Simulation summary

1. V5Ge (space group Cmmm, #65), on the lattice of V5Sn: r2SCAN density of states within about 0.2 eV of the Fermi level 0.888 states/eV per atom
2. RuCuAl (space group P4/nmm, #129): PBEsol (remark: without LO-TO splitting) highest zone-center phonon 331 cm-1
3. K2GaInO4 (space group P2/m, #10): HSE06 calculated smallest direct gap 4.212 eV
4. GaPSiTe (space group P3m1, #156): r2SCAN+rVV10 formation energy -0.14 eV/atom